[r2SCAN+U+rVV10] Cl4 I2 Mn1 Rb2 (I4/mmm): electron effective mass m* = 0.40 m0
[r²SCAN] Cd1 O9 Ra3 Ta2 (P3̄m1): electron effective mass m* = 1.50 m0
[r2SCAN+rVV10] LiPdCl4 (P-1): electron effective mass m* = 3.30 m0
[r²SCAN] HfTiNi2Sn2 (Pm): electron effective mass m* = 0.71 m0
[r²SCAN] As2 K2 O8 Th1 (P2₁/c): electron effective mass m* = 0.57 m0
[r²SCAN] Na3ErSc2Se6 (C2/m): electron effective mass m* = 0.70 m0
[r2SCAN+U+rVV10] Cl1 Co1 I1 (Pna2₁): electron effective mass m* = 5.40 m0
[r²SCAN] Ag2 In1 O4 Sc1 (P3̄m1): electron effective mass m* = 0.42 m0
[r²SCAN] F6 K2 Rb1 Sb1 (R3): electron effective mass m* = 1.60 m0
[r2SCAN+rVV10] Cs3 Nd1 Pm2 Te6 (C2/m): electron effective mass m* = 0.47 m0
[r²SCAN] Li2 O11 Ta4 (R3̄c): electron effective mass m* = 1.40 m0
[r2SCAN+U+rVV10] Ca1 I6 Mn1 Rb2 (R3̄): electron effective mass m* = 3.90 m0